Within r²SCAN+U, Ba3CrSn2O9 in C2/m is found to have a field gradient Vzz (Cr) of -7.81 ×10²¹ V/m², a field gradient's asymmetry (Cr) of 0.08, a quadrupole coupling size (Cr) of 28.3 MHz, a highest NQR line (Cr) of 14.2 MHz, a field gradient Vzz (Sn) of -2.28 ×10²¹ V/m² and a field gradient's asymmetry (Sn) of 0.13.

NiO₈Sr₄Ta in Cmmm was studied in r²SCAN+U, where its bulk over shear modulus equals 2.33, its longitudinal sound speed equals 5.71 km/s, its transverse sound speed equals 2.98 km/s, its mean sound speed equals 3.34 km/s, its Debye temperature equals 415 K and its minimum lattice thermal conductivity equals 1.1 W/(m K).

Sn₁₁Y₅ in Immm was studied in r²SCAN, where its bulk modulus equals 63 GPa.

Au₃Ba₆Br₂I in C2/m was studied in r²SCAN+rVV10, where its states at the Fermi level equals 0.23 per eV per atom.

Within r²SCAN+rVV10, K₄P₂PdS₈ in P1̄ is found to have an electron density of states mass of 3.9 m_e, an effective density of conduction states at 300 K of 1.9e+20 per cm³, a distance to the next conduction band of 1.19 eV, a hole mass of 3.9 m_e, a hole density of states mass of 5.7 m_e and an effective density of valence states at 300 K of 3.4e+20 per cm³.

VCrMnGa in F-43m was studied in r²SCAN, where its sunlight absorbed by an opaque piece equals 47 %, its daylight through a 10 nm film equals 20 % and its mean interband ε2 from 800 to 2500 nm equals 29.

Within r²SCAN+rVV10, BiHfSbZr in P6̄m2 is found to have a plasma frequency of 2.27 eV, a rms Fermi velocity of 3.75 ×10⁵ m/s, a resistivity times mean free path of 38.3 ×10⁻¹⁶ Ω m², a lowest plasma frequency of 1.79 eV, a highest plasma frequency of 2.47 eV and a resistivity times mean free path along best axis of 33.2 ×10⁻¹⁶ Ω m².

Within r²SCAN, Ag₂B₂Pt₅Zn in P4/mbm is found to have an interband ε2 (0.5 eV) of 72, an interband ε2 (0.75 eV) of 57, an interband ε2 (1 eV) of 38, an interband ε2 (1.25 eV) of 26, an interband ε2 (1.5 eV) of 24 and an interband ε2 (2 eV) of 16.

AuGa₂Sc₈ in C2/m was studied in r²SCAN, where its electrons per atom (filled shells, Sc 3d) equals 1.8, its band centre from the Fermi level (filled shells, Sc 3d) equals -1.21 eV, its electrons per atom (filled shells, Au 5d) equals 9.5, its band centre from the Fermi level (filled shells, Au 5d) equals -5.46 eV, its electrons per atom (filled shells, Ga 4s) equals 1.3 and its band centre from the Fermi level (filled shells, Ga 4s) equals -6.61 eV.

CdPuRbTe₃ in Cmcm was studied in r²SCAN+rVV10, where its site moments (Pu) equals 5.00 μB.

Al₂Ga₅ in P4/mbm was studied in r²SCAN, where its resistivity times mean free path along worst axis equals 8.07 ×10⁻¹⁶ Ω m².

HfTi3Rh2 in P4mm was studied in r²SCAN, where its bulk modulus equals 168 GPa.

Ni7P3 in R-3 was studied in r²SCAN, where its energy of formation equals -0.46 eV per atom.

O₁₀PSb₅ in P2₁2₁2₁ was studied in r²SCAN, where its energy of formation equals -1.63 eV per atom.

Cu6Ga in R-3 was studied in r²SCAN, where its resistivity times mean free path along worst axis equals 8.18 ×10⁻¹⁶ Ω m².

B₂CaCuPt₆ in P6/mmm was studied in r²SCAN, where its colour CIELAB (L*) equals 82, its colour CIELAB (a*) equals -1, its colour CIELAB (b*) equals 3 and its colour CIELAB (C*) equals 3.

In₉Pd₄Tb₁₁ in Cmmm was studied in r²SCAN, where its field gradient Vzz (Pd) equals 12.8 ×10²¹ V/m², its field gradient's asymmetry (Pd) equals 0.51, its quadrupole coupling size (Pd) equals 204 MHz and its highest NQR line (Pd) equals 58.4 MHz.

Within r²SCAN, Ag₂GaSn in P4/mmm is found to have a reflectance (450 nm) of 70 %, a reflectance (550 nm) of 71 %, a reflectance (633 nm) of 73 % and a reflectance (650 nm) of 75 %.

NbPtTa in Fmm2 was studied in r²SCAN, where its quadrupole coupling size (Nb) equals 29.4 MHz and its highest NQR line (Nb) equals 4.73 MHz.

TiMn2Ga3 in Cmmm was studied in r²SCAN, where its bulk modulus equals 100 GPa.

Li₃Mg₅PbSb₃ in R3m was studied in r²SCAN+rVV10, where its volume equals 24.7 Å³ per atom.

Within r²SCAN, B₂NbNi₂Ta in Amm2 is found to have an elastic constant (C44) of 154 GPa, an elastic constant (C55) of 135 GPa and an elastic constant (C66) of 239 GPa.

Within r²SCAN, In₂IrO₆ in P4₂/mnm is found to have a net moment of 0.00 μB per atom.

Within r²SCAN, CaNi₅Sn₃ in Cmcm is found to have a volume of 17.2 Å³ per atom.